{"formula": "Li2O (dilithium oxide)", "sg": "P42/mnm", "case": "-3.6% equibiaxial strain in (110), other strain components zero", "xc": "PBEsol", "calculated smallest direct gap [eV]": 3.291}